hydroxylated monoclinic HfO$_2$($\bar{1}$11) slab carrying 2.3 bridging and 2.3 terminal OH groups per square nanometer, band of the antisymmetric deformation of CH3 bonded to C (4 modes per cell) at the reacting site after the step O-H* + AlEt3 → O-AlEt2* + C2H6, 1.3 nm² cell by rev-vdW-DF2 (remark: such values missed their lab check in r2SCAN+rVV10; the product may have lower forms) -> harmonic wavenumber (intensity-weighted mean) 1436 cm-1
amorphous SiO$_2$ with 4.1 OH/nm², band of the Si-O stretch of OH bonded to Mo and Si (one mode per cell) at the reacting site before the step O-H* + O-MoCl4* → (O)2MoCl3* + HCl (earlier: MoCl5 binds at O-H and loses Cl as HCl), 1.5 nm² cell by rev-vdW-DF2 (remark: such values missed their lab check in r2SCAN+rVV10; one small patch, and a learned potential made the glass; less sure, as it couples to atoms that were held) -> harmonic wavenumber 813 cm-1
amorphous InGaZnO$_4$ with 6.9 OH/nm², band of the bend of OH bonded to Ga (the lower in wavenumber of 2 such; one mode per cell) at the reacting site after the step O-H* + O-AlMe2* → (O)2AlMe* + CH4 (earlier: AlMe3 monomer binds at O-H and loses Me as CH4), 1.2 nm² cell by r²SCAN+rVV10 (remark: such values missed their lab check in r2SCAN+rVV10; one small patch, and a learned potential made the glass; noisy force constants; the product may have lower forms) -> harmonic wavenumber 820 cm-1, harmonic wavenumber with D in place of H 591 cm-1
hydroxylated α-Al$_2$O$_3$(0001) slab bearing 15.3 bridging OH per square nanometer of surface, band of the bend of OH bonded to two Al (the 3rd highest in wavenumber of 3 such; 2 modes per cell) at the reacting site before the step Ru(dmbd)(CO)3 → Ru(dmbd)(CO)2* + CO (dmbd = 2,3-dimethylbutadiene), 1.4 nm² cell by rev-vdW-DF2 (remark: such values missed their lab check in r2SCAN+rVV10; less sure, as it couples to atoms that were held) -> harmonic wavenumber (intensity-weighted mean) 749 cm-1
β-phase Si$_3$N$_4$ (0001) surface with areal densities of 6.0 NH$_2$/nm² and 6.0 NH/nm², band of the bend of NH bonded to two Si (the 3rd highest in wavenumber of 3 such; one mode per cell) at the reacting site after the step N-H* + Si(nPr)Cl3 → N-Si(nPr)Cl2* + HCl, 1.5 nm² cell by rev-vdW-DF2 (remark: such values missed their lab check in r2SCAN+rVV10; the product may have lower forms) -> harmonic wavenumber 937 cm-1